Simulation summary

## Hf<sub>2</sub>RhCu in P4/mmm
r²SCAN results
N_5d(E<sub>F</sub>) of Hf in states/(eV·Hf atom): 0.96
N_4d(E<sub>F</sub>) of Rh in states/(eV·Rh atom): 0.39
N_3d(E<sub>F</sub>) of Cu in states/(eV·Cu atom): 0.19

## Y<sub>3</sub>MnRh<sub>8</sub> in R3m
r²SCAN results
N_4d(E<sub>F</sub>) of Y in states/(eV·Y atom): 0.31
N_3d(E<sub>F</sub>) of Mn in states/(eV·Mn atom): 0.11
N_4d(E<sub>F</sub>) of Rh in states/(eV·Rh atom): 0.64